Computed values

## GeS2 [P3121]
DFT (PBEsol) results
elastic modulus C13: 10.08 GPa
elastic modulus C33: 98.39 GPa
elastic modulus C44: 18.23 GPa
Poisson's ratio (Hill): 0.341
speed of sound (longitudinal, polycrystalline): 3.521 km s⁻¹
transverse sound velocity vt of the polycrystalline aggregate: 1.730 km s⁻¹

## ZrPt₃ [I4/mmm], at the lattice parameters of ZrAl₃
DFT (r2SCAN) results
elastic modulus C13: 110.4 GPa
elastic modulus C33: 218.0 GPa
elastic modulus C44: 64.73 GPa
Poisson's ratio (Hill): 0.316
speed of sound (longitudinal, polycrystalline): 4.062 km s⁻¹
transverse sound velocity vt of the polycrystalline aggregate: 2.107 km s⁻¹

## ZrTiCoSi₂ [I4̄m2]
DFT (r2SCAN) results
elastic modulus C13: 105.1 GPa
elastic modulus C33: 259.6 GPa
elastic modulus C44: 59.79 GPa
largest on-site spin moment: 1.227 μB
Poisson's ratio (Hill): 0.321
speed of sound (longitudinal, polycrystalline): 6.517 km s⁻¹

## Mn₂Co₄AlGe [R3̄m]
DFT (r2SCAN) results
elastic modulus C13: 96.48 GPa
elastic modulus C33: 420.1 GPa
elastic modulus C44: 100.2 GPa
largest on-site spin moment: 3.073 μB
Poisson's ratio (Hill): 0.261
speed of sound (longitudinal, polycrystalline): 6.647 km s⁻¹

## ordered TaMn₂Ge₀.₅Si₀.₅ [P4/mmm]
hybrid DFT (HSE06) results
remark: doubtful: it relaxed to a cell whose proportions differ from the given one's by over 8%
elastic modulus C13: 66.85 GPa
elastic modulus C33: 241.9 GPa
elastic modulus C44: 68.16 GPa
largest on-site spin moment: 3.818 μB
Poisson's ratio (Hill): 0.276
speed of sound (longitudinal, polycrystalline): 4.574 km s⁻¹

## Mn₂Ti₃GaS₈ [R3̄m], at the lattice parameters of Mn₂Cr₃GaS₈
DFT (PBEsol) results
elastic modulus C13: 69.44 GPa
elastic modulus C33: 154.4 GPa
elastic modulus C44: 23.07 GPa
largest on-site spin moment: 3.695 μB
Poisson's ratio (Hill): 0.360
speed of sound (longitudinal, polycrystalline): 5.757 km s⁻¹

## Li₂Ba₂PBi [P6̄m2]
DFT (PBEsol) results
elastic modulus C13: 21.53 GPa
elastic modulus C33: 50.57 GPa
elastic modulus C44: 28.22 GPa
Poisson's ratio (Hill): 0.212
speed of sound (longitudinal, polycrystalline): 3.647 km s⁻¹
transverse sound velocity vt of the polycrystalline aggregate: 2.205 km s⁻¹

## Sc₂ZrCo₃ [P4/mmm]
DFT (r2SCAN) results
remark: doubtful
elastic modulus C13: 59.60 GPa
elastic modulus C33: 209.9 GPa
elastic modulus C44: 64.39 GPa
orbital moment m_orb of the most strongly magnetic element: 0.031 μB
Poisson's ratio (Hill): 0.243
speed of sound (longitudinal, polycrystalline): 5.726 km s⁻¹